DFT results

Calculations on Sr2HfZrO6 (No. 127) with AM05 (remark: doubtful: it includes the strain energy of another functional's geometry) yield an energy difference ΔE with respect to the I4/m ordered configuration of 0.111 meV/atom.